Computed values

At the HSE06 hybrid DFT level, a lattice vacancy complexed with a substitutional C atom in Ge (at the measured lattice, charge -1, spin 1/2, about Cs symmetry, nucleus: Ge with 4 Ge at 2.45 to 2.46 Å, 5.81 Å from the atom with the most spin) (remark: sensitive to the k-mesh; the isotropic part lacks core polarization) shows a smallest-magnitude principal value of the ⁷³Ge hyperfine tensor of -2.13 MHz, a ⁷³Ge hyperfine principal value A$_{2}$ (ordered by magnitude) of -2.37 MHz and a largest-magnitude principal value of the ⁷³Ge hyperfine tensor of -4.63 MHz.